Computed values

- monoclinic LiHgBr3 (space group No. 12), under biaxial strain of -0.5% in the (001) plane: r2SCAN+D3(BJ) first-shell Li bond distance (max.) 2.737 Å, ε⊥ (normal to the (001) plane) 0.345 %
- CaAuLi (space group Imm2): r²SCAN first-shell Li bond distance (max.) 3.336 Å
- triclinic LiC2HO2 (space group No. 2), uniaxial strain ε = +3% along [100]: r²SCAN first-shell Li bond distance (max.) 2.005 Å, mean strain normal to the load axis -0.673 %
- triclinic Li2InAlSeS3 (space group No. 1), under biaxial strain of -0.8% in the (001) plane: HSE06 first-shell Li bond distance (max.) 2.547 Å, ε⊥ (normal to the (001) plane) 0.952 %
- LiNb3O8 (space group Cm), at 2 GPa: r²SCAN first-shell Li bond distance (max.) 2.135 Å, volume strain εV -1.594 %
- monoclinic Li2Ga2Se3Te (space group No. 5), under biaxial strain of +2% in the (010) plane: r²SCAN first-shell Li bond distance (max.) 2.763 Å, ε⊥ (normal to the (010) plane) -2.141 %